Computed values

r2SCAN gives Mo substituting for Al at the Σ5 (310)[001] symmetric tilt grain boundary in CsCl-type RuAl (1.18 solute atoms per nm²) (remark: not checked against measurements; the solute's site lies off the boundary plane) an energy of segregation from the same kind of site in bulk RuAl to the most stable site (negative if bound) of 0.42 eV.